Calculated properties

| Formula | Space group | Method | Bulk elastic modulus [GPa] |
|---|---|---|---|
| monoclinic LiBO₂ | P2₁ | r²SCAN+rVV10 | 64 |
| Gd2AuGe | Amm2 | DFT-r2SCAN | 82 |